{"formula": "a-Al2O3 with an OH site density of 7.2 sites/nm²", "case": "tricarbonyl(trimethylenemethane)ruthenium adsorbed on a full inhibitor layer of acetylacetone (enol) (bound by Hacac + OH* → C5H7O2* + H2O; 3.6 per nm²), 10 Pa gas pressure, 1.11 nm² cell", "xc": "transition-state theory on rev-vdW-DF2//r2SCAN+rVV10", "remark": "not checked against measurements; one patch of a glass that a learned potential made; the slab has a lower form; with estimated vibrations", "log10 of the fractional coverage of physisorbed or chemisorbed intact molecules in equilibrium with the gas at 250 °C, not counting reactions": -9.7}
{"formula": "a-TiO2 with an OH site density of 4.1 sites/nm²", "case": "TiCl4 adsorbed on a full inhibitor layer of acetic acid (bound by AcOH + OH* → C2H3O2* + H2O; 4.1 per nm²), less one molecule per cell,, 10 Pa gas pressure, 1.46 nm² cell", "xc": "transition-state theory on r2SCAN+rVV10", "remark": "not checked against measurements; one patch of a glass that a learned potential made; with estimated vibrations", "log10 of the fractional coverage of physisorbed or chemisorbed intact molecules in equilibrium with the gas at 250 °C, not counting reactions": -5.5}
{"formula": "bare W(110)", "case": "(cyclopentadienyl)tris(dimethylamido)hafnium adsorbed on a full inhibitor layer of trichloro(propyl)silane (bound by Si(nPr)Cl3 → SiC3H7* + 3 Cl*; 1.3 per nm²), 1.48 nm² cell, gas at 10 Pa", "xc": "transition-state theory on optB88-vdW//r2SCAN+rVV10", "remark": "not checked against measurements; the inhibitors move aside, over an unknown barrier; with estimated vibrations", "log10 of the fractional coverage of physisorbed or chemisorbed intact molecules in equilibrium with the gas at 250 °C, not counting reactions": -8.2}
{"formula": "bare Ru(0001)", "case": "(cyclopentadienyl)trimethoxohafnium adsorbed on a full inhibitor layer of aniline (bound by aniline → C6H6N* + ½ H2; 1.9 per nm²), less one molecule per cell,, 1.57 nm² cell, gas at 10 Pa", "xc": "transition-state theory on optB88-vdW//r2SCAN+rVV10", "remark": "not checked against measurements; with estimated vibrations", "log10 of the fractional coverage of physisorbed or chemisorbed intact molecules in equilibrium with the gas at 250 °C, not counting reactions": -3.3}
{"formula": "a-SiO2 with an OH site density of 4.1 sites/nm²", "case": "bis(cyclopentadienyl)ruthenium adsorbed on a full inhibitor layer of bis(dimethylamino)dimethylsilane (bound by SiMe2(NMe2)2 + H* → SiC4H12N* + C2H7N; 2.1 per nm²), 10 Pa gas pressure, 1.45 nm² cell", "xc": "transition-state theory on r2SCAN+rVV10", "remark": "not checked against measurements; one patch of a glass that a learned potential made; the slab has a lower form; with estimated vibrations", "log10 of the fractional coverage of physisorbed or chemisorbed intact molecules in equilibrium with the gas at 250 °C, not counting reactions": -6.3}
{"formula": "a-Ta2O5 with an OH site density of 4.7 sites/nm²", "case": "methoxo(methyl)bis(methylcyclopentadienyl)hafnium adsorbed, 10 Pa gas pressure, 1.27 nm² cell", "xc": "transition-state theory on optB88-vdW//r2SCAN+rVV10", "remark": "not checked against measurements; one patch of a glass that a learned potential made; the adsorbed molecule has a nearly broken bond; the slab has a lower form", "log10 of the fractional coverage of physisorbed or chemisorbed intact molecules in equilibrium with the gas at 250 °C, not counting reactions": -0.1}
{"formula": "Cu2O(100) surface bearing 5.6 bridging OH groups per nm², representing the native oxide of copper", "case": "tricarbonyl(trimethylenemethane)ruthenium adsorbed on a full inhibitor layer of acetylacetone (enol) (bound by Hacac + OH* → C5H7O2* + H2O; 2.8 per nm²), less one molecule per cell,, 10 Pa gas pressure, 1.43 nm² cell", "xc": "transition-state theory on optB88-vdW//r2SCAN+rVV10", "remark": "not checked against measurements; with estimated vibrations", "log10 of the fractional coverage of physisorbed or chemisorbed intact molecules in equilibrium with the gas at 250 °C, not counting reactions": -6.7}
{"formula": "4H-SiC(0001), with one OH on each top Si atom", "case": "MoO2Cl2 adsorbed, 0.98 nm² cell, gas at 10 Pa", "xc": "transition-state theory on r2SCAN+rVV10", "remark": "not checked against measurements; on the hexagonally stacked one of this polytype's two terraces", "log10 of the fractional coverage of physisorbed or chemisorbed intact molecules in equilibrium with the gas at 250 °C, not counting reactions": -8.9}
{"formula": "NH-functionalized TiN(111) with all sites of the next N plane taken by NH", "case": "(dimethylamino)trimethylsilane adsorbed, 10 Pa gas pressure, 0.93 nm² cell", "xc": "transition-state theory on optB88-vdW//r2SCAN+rVV10", "remark": "not checked against measurements", "log10 of the fractional coverage of physisorbed or chemisorbed intact molecules in equilibrium with the gas at 250 °C, not counting reactions": -6.8}
{"formula": "amorphous WO3 with 4.1 OH per nm² (a model of tungsten's native oxide)", "case": "MoO2Cl2 adsorbed on a full inhibitor layer of (dimethylamino)trimethylsilane (bound by SiMe3(NMe2) + H* → SiC3H9* + C2H7N; 2.7 per nm²), 1.46 nm² cell, gas at 10 Pa", "xc": "transition-state theory on rev-vdW-DF2//r2SCAN+rVV10", "remark": "not checked against measurements; one patch of a glass that a learned potential made; with estimated vibrations", "log10 of the fractional coverage of physisorbed or chemisorbed intact molecules in equilibrium with the gas at 400 °C, not counting reactions": -10.8}
{"formula": "Mo native oxide, modeled as a-MoO3 with 4.1 OH/nm²", "case": "butanal adsorbed, 10 Pa gas pressure, 1.46 nm² cell", "xc": "transition-state theory on r2SCAN+rVV10", "remark": "not checked against measurements; one patch of a glass that a learned potential made", "log10 of the fractional coverage of physisorbed or chemisorbed intact molecules in equilibrium with the gas at 250 °C, not counting reactions": -4.0}
{"formula": "a-Si3N4 with 4.3 NH2/nm² and 4.3 NH/nm²", "case": "CF3C2H4SH adsorbed, 10 Pa gas pressure, 1.16 nm² cell", "xc": "transition-state theory on ωB97M-V//r2SCAN+rVV10", "remark": "not checked against measurements; one patch of a glass that a learned potential made; the slab has a lower form", "log10 of the fractional coverage of physisorbed or chemisorbed intact molecules in equilibrium with the gas at 250 °C, not counting reactions": -6.7}
{"formula": "AlN(0001) with 0.75 ML NH2 and 0.25 ML NH3 on the surface Al atoms, after the reaction N-H* + MoF6 → N-MoF5* + HF", "case": "H2 adsorbed, 10 Pa gas pressure, 1.00 nm² cell", "xc": "transition-state theory on ωB97M-V//r2SCAN+rVV10", "remark": "not checked against measurements; the polar slab has an unscreened field; the precursor's own reaction is doubtful; the reference surface relaxed to a lower form", "log10 of the fractional coverage of physisorbed or chemisorbed intact molecules in equilibrium with the gas at 250 °C, not counting reactions": -7.8}
{"formula": "bare Cu(111) surface", "case": "bis(ethylcyclopentadienyl)ruthenium adsorbed on a full inhibitor layer of 2,2,6,6-tetramethyl-3,5-heptanedione (enol) (bound by Hthd → C11H19O2* + ½ H2; 1.3 per nm²), less one molecule per cell,, 10 Pa gas pressure, 1.48 nm² cell", "xc": "transition-state theory on optB88-vdW//r2SCAN+rVV10", "remark": "not checked against measurements; the inhibitors move aside, over an unknown barrier; with estimated vibrations", "log10 of the fractional coverage of physisorbed or chemisorbed intact molecules in equilibrium with the gas at 250 °C, not counting reactions": -2.5}
{"formula": "bare C54-TiSi2(001)", "case": "tetrakis(dimethylamido)molybdenum adsorbed, 1.57 nm² cell, gas at 10 Pa", "xc": "transition-state theory on r2SCAN+rVV10", "remark": "not checked against measurements; the slab has a lower form", "log10 of the fractional coverage of physisorbed or chemisorbed intact molecules in equilibrium with the gas at 250 °C, not counting reactions": 0.0}
{"formula": "a-HfO2 with an OH site density of 6.7 sites/nm²", "case": "tetrakis(ethylmethylamido)hafnium adsorbed on a full inhibitor layer of butanethiol (bound by BuSH + OH* → C4H9S* + H2O; 3.3 per nm²), 10 Pa gas pressure, 1.19 nm² cell", "xc": "transition-state theory on r2SCAN+rVV10", "remark": "not checked against measurements; one patch of a glass that a learned potential made; with estimated vibrations", "log10 of the fractional coverage of physisorbed or chemisorbed intact molecules in equilibrium with the gas at 250 °C, not counting reactions": -9.3}
{"formula": "bare Pt(111) surface", "case": "MoO2Cl2 adsorbed on a full inhibitor layer of trimethoxy(propyl)silane (bound by Si(nPr)(OMe)3 → SiC6H15O3* + ½ H2; 1.8 per nm²), less one molecule per cell,, 10 Pa gas pressure, 1.67 nm² cell", "xc": "transition-state theory on rev-vdW-DF2//r2SCAN+rVV10", "remark": "not checked against measurements; with estimated vibrations", "log10 of the fractional coverage of physisorbed or chemisorbed intact molecules in equilibrium with the gas at 400 °C, not counting reactions": -2.5}
{"formula": "hydroxylated monoclinic ZrO2(-111) facet bearing 4.5 bridging OH groups per square nanometer", "case": "bis(ethylcyclopentadienyl)ruthenium adsorbed on a full inhibitor layer of butanethiol (bound by BuSH + OH* → C4H9S* + H2O; 3.0 per nm²), less one molecule per cell,, 10 Pa gas pressure, 1.33 nm² cell", "xc": "transition-state theory on optB88-vdW//r2SCAN+rVV10", "remark": "not checked against measurements; with estimated vibrations", "log10 of the fractional coverage of physisorbed or chemisorbed intact molecules in equilibrium with the gas at 250 °C, not counting reactions": -2.3}
{"formula": "unpassivated, adsorbate-free p(2x2) Si(100) with asymmetric surface dimers", "case": "Ge2H6 adsorbed, 10 Pa gas pressure, 1.18 nm² cell", "xc": "transition-state theory on r2SCAN+rVV10", "log10 of the fractional coverage of physisorbed or chemisorbed intact molecules in equilibrium with the gas at 250 °C, not counting reactions": -5.8}
{"formula": "bare Mo(110) surface", "case": "Mo(CO)6 adsorbed on a full inhibitor layer of butylamine (bound by BuNH2 → C4H10N* + ½ H2; 5.9 per nm²), less one molecule per cell,, 10 Pa gas pressure, 1.54 nm² cell", "xc": "transition-state theory on rev-vdW-DF2//r2SCAN+rVV10", "remark": "not checked against measurements; it binds more strongly between the inhibitors; its electronic state is in doubt; with estimated vibrations", "log10 of the fractional coverage of physisorbed or chemisorbed intact molecules in equilibrium with the gas at 250 °C, not counting reactions": -9.5}